formula & space group & system & functional & remark & maximum zone-center phonon frequency (no LO-TO splitting) [cm⁻¹] \\
\hline
In₂BaTeSe₃ & C2, No. 5 & (100) in-plane biaxial strain of -3%, no out-of-plane cell relaxation & r²SCAN & without LO-TO splitting & 236 \\
GaIrCaSi & R3m, No. 160 & - & PET-OMAD-S (machine-learned potential) & without LO-TO splitting & 352 \\